Computed values

crystal  space group  case  method  remark  result
Rb3LiMn2ScF11  P4/nmm  -  r2SCAN+U  -  computed E_g (direct) 3.86 eV
AuBO2  R-3c  -  r2SCAN  -  E_f -1.45 eV atom⁻¹
Mo2CoAs3  C2/m  -  r2SCAN+rVV10  -  mean atomic volume 15.9 Å^3/atom
Sc2Co2Pd2CdIn  P4mm  (001) facet  r2SCAN  -  surface energy γ 1.54 J/m²
FeMoO3  P-1  -  r2SCAN+U  -  mean atomic volume 11.3 Å^3/atom
Cu5AuSn2  Pmm2  -  r2SCAN  -  magnetic moment per atom 0.00 Bohr magnetons per atom
CsFe12Si16O48  C2  -  r2SCAN+U+rVV10  -  mean atomic volume 12.8 Å^3/atom
PrCuO3  Pnma  -  r2SCAN+U  -  compression modulus 161 GPa
Zn3FeO4  Pm  -  r2SCAN+U  -  E_f -1.62 eV atom⁻¹
Li4Mn(PO4)P  P-42_1m  -  HSE06  -  E_f -2.00 eV atom⁻¹
Ni3Fe3O8  R-3m  -  r2SCAN  -  compression modulus 201 GPa
Ba6In4NHOF24  P1  -  r2SCAN  -  E_f -3.25 eV atom⁻¹
Sr3MgAs6O18I2  P3  -  HSE06+D3  -  bulk modulus K at the HSE06 level 67 GPa; G_HSE06 39 GPa; HSE06 Young's modulus 98 GPa
Ag2HgZnF4  I-42m  -  r2SCAN  -  electronic dielectric constant 4.12; lowest optical phonon frequency at Γ -57 1/cm; highest zone-centre phonon wavenumber with the longitudinal-optical (LO) correction 462 1/cm
TlPr2MnTe5  P2/c  -  r2SCAN  -  mean atomic volume 33.2 Å^3/atom
HgZnSn2Sb4  I-4  -  r2SCAN+rVV10  -  mass density 6.28 g/cm^3; decomposition energy (negative if stable) 24 meV/atom; cohesion energy 2.56 eV atom⁻¹; DOS at the Fermi level 0.00 per eV per atom
Fe9Pd9Pt8  P4/m  -  r2SCAN  -  mean atomic volume 14.2 Å^3/atom
MgAl2SbAsSe4  P3m1  -  vdW-DF3-opt2  -  mass density 4.35 g/cm^3; decomposition energy (negative if stable) 122 meV/atom
LiFeAu2Al2  P-3m1  -  r2SCAN  -  computed energy gap 0.00 eV
Zn2MoO5  P-1  -  r2SCAN  -  magnetic moment per atom 0.00 Bohr magnetons per atom
K4FeTe3  Cc  -  r2SCAN  the magnetic order is undecided  magnetic moment per atom 0.10 Bohr magnetons per atom
LiTaNb2N4  Pnn2  (102) facet  r2SCAN  -  surface energy γ 2.52 J/m²
Y3SbO6  I213  -  r2SCAN  -  mean atomic volume 15.2 Å^3/atom
ScHg2Sn  I4/mmm  (112) surface  r2SCAN+rVV10  -  surface energy γ 0.75 J/m²